DFT results

Within r2SCAN, V2Al [Cmcm] is found to have a cell volume per atom of 13.8 Å3/atom.
Hf2TiSiO8 [I-4m2, #119] was studied in vdW-DF3-opt2, where its cell volume per atom equals 11.5 Å3/atom.
Within vdW-DF-C09, Ca3SeC3 [Cmmm, #65] (+1.5% [010] uniaxial strain) is found to have a cell volume per atom of 20.8 Å3/atom.
Within r2SCAN, trigonal BaSi2 [P-3m1] (-2.25% biaxial strain in the (11-20) plane) (remark: doubtful) is found to have an orientation-averaged ρλ product of 23.88 10⁻¹⁶ Ω m².
Within PBEsol, InAl4Sb5 [I-4m2, #119] (remark: doubtful) is found to have an average ε_∞ of 12.80 and an orientationally averaged refractive index in the long-wavelength limit of 3.578.
Mn4Pd4Ge [I4/mmm, #139] was studied in r2SCAN (remark: not the ground state), where its DOS near E_F (about ±0.2 eV) equals 0.432 states/eV per atom, its spin polarisation near the Fermi level equals -22.03 % and its largest atomic spin magnetic moment equals 4.152 Bohr magnetons.
Zr6PdIn [Pm-3, #200] was studied in r²SCAN+SOC, where its ΔE_f equals -0.30 eV per atom.
HgSc2SeTe3 [P1, #1] was studied in revM06, where its cell volume per atom equals 35.1 Å3/atom.
stannite Ag2ZnSiS4 was studied in PBEsol, where its electron effective mass m* equals 0.19 m_0.
Within r2SCAN, Mo2Mn3Si [R-3m] is found to have a cell volume per atom of 12.7 Å3/atom.
Be2Pb3S3Se2 [R-3m, #166] was studied in HISS, where its cell volume per atom equals 21.1 Å3/atom.
YInGaAlSb4 [Pm, #6] was studied in PET-OMAD-S (machine-learned potential), where its ΔE_f equals -0.16 eV per atom.